SbI<sub>3</sub>ClF<sub>7</sub> [P1, No. 1] by r2SCAN+D3(BJ)-ATM => SbI<sub>3</sub>Cl<sub>8</sub>–SbI<sub>3</sub>F<sub>8</sub> mixing energy (P-1 endmembers as reference) 20.84 meV per atom